compound	space group	case	method	⟨δ⟩ relative to InSb [mm/s]
Hf2Ru3Sb2	#160	Sb-121 Mossbauer data	DFT (r2SCAN)	3.10
GeSb3Te6	#11	Sb-121 Mossbauer data	r2SCAN+rVV10	-5.29
La2AuSb4	P-4m2	121Sb Mössbauer spectrum	r2SCAN+rVV10	-0.45
CrNi12Sb3	#123	Sb-121 Mossbauer data	DFT (r2SCAN)	3.07
Y3ZrSb4	Cmmm	121Sb Mössbauer spectrum	r2SCAN+rVV10	1.52
Sr3Pt4Sb4	Immm	121Sb Mössbauer spectrum	r2SCAN+rVV10	1.51
AgSb5	#65	Sb-121 Mossbauer data	r2SCAN+rVV10	-2.22
Ti11Sb5	#97	Sb-121 Mossbauer data	DFT (r2SCAN)	2.28
Zr3Sb5	#118	Sb-121 Mossbauer data	DFT (r2SCAN)	-0.17
SrPtSb2	Cmcm	121Sb Mössbauer spectrum	r2SCAN+rVV10	-0.30
Ca5Au2Sb5	#12	Sb-121 Mossbauer data	r2SCAN+rVV10	0.37
NbNi12Sb3	#123	Sb-121 Mossbauer data	DFT (r2SCAN)	3.18
Sb2Se3	#12	Sb-121 Mossbauer data	r2SCAN+rVV10	-6.43
Pt4Sb3As	#187	Sb-121 Mossbauer data	DFT (r2SCAN)	-0.41
Ba2ThCd2Sb4	#12	Sb-121 Mossbauer data	r2SCAN+rVV10	0.68
Ba2PtCu3Sb4	P-4m2	121Sb Mössbauer spectrum	DFT (r2SCAN)	0.07
Ba3GaSb3	Cmce	121Sb Mössbauer spectrum	r2SCAN+rVV10	0.77
BaLa4Sb5	#71	Sb-121 Mossbauer data	r2SCAN+rVV10	0.77
Sn8Sb3	#166	Sb-121 Mossbauer data	r2SCAN+rVV10	-1.28
Sr2Ag3InSb4	#115	Sb-121 Mossbauer data	r2SCAN+rVV10	-0.47
Ti2Ir2BiSb	#6	Sb-121 Mossbauer data	DFT (r2SCAN)	2.94
Dy2Sb5	P21/m	121Sb Mössbauer spectrum	r2SCAN+rVV10	-0.88
MgNb2Co3Sb3	#9	Sb-121 Mossbauer data	DFT (r2SCAN)	2.87
Sb4O7	#2	Sb-121 Mossbauer data	DFT (r2SCAN)	-1.79
AlSn4Sb5	#160	Sb-121 Mossbauer data	r2SCAN+rVV10	-0.54
Th4Sb2AsP	#10	Sb-121 Mossbauer data	r2SCAN+rVV10	1.38
La2IrPd3Sb4	#115	Sb-121 Mossbauer data	DFT (r2SCAN)	0.79
Cd2Sb2O7	#74	Sb-121 Mossbauer data	DFT (r2SCAN)	8.66
FrKSb3	#69	Sb-121 Mossbauer data	r2SCAN+rVV10	-1.12
SrSb2S4	P21/c	121Sb Mössbauer spectrum	r2SCAN+rVV10	-5.32
Am3SbO7	#2	Sb-121 Mossbauer data	DFT (r2SCAN)	7.25
Y2Pt4CuSb3	#115	Sb-121 Mossbauer data	DFT (r2SCAN)	2.65